{"formula": "α-cristobalite SiO₂(101) surface with a single-silanol density of 4.9 nm⁻²", "case": "butanethiol adsorbed, lateral cell area: 1.63 nm²", "xc": "optB88-vdW//r²SCAN+rVV10", "remark": "not checked against measurements", "energy change on adsorption of the intact molecule (negative if bound) [eV]": -0.83}